First-principles data

## KFeNiF5 (Imma)
PBE+U results
lattice constant a: 6.323 Å
lattice constant b: 7.358 Å
lattice constant c: 10.71 Å